Simulation summary

Compound  Symmetry  Method  Calculated energy band gap [eV]
NbTaHf₂Ba₃O₁₂  Cm  hybrid DFT (HSE06)  4.4
Pd₇SrClF₁₅  R3  r2SCAN0  4.0